We ran WC on Cu6CaGe2 in P4/mmm and found that its calculated band-gap energy is 0.00 eV.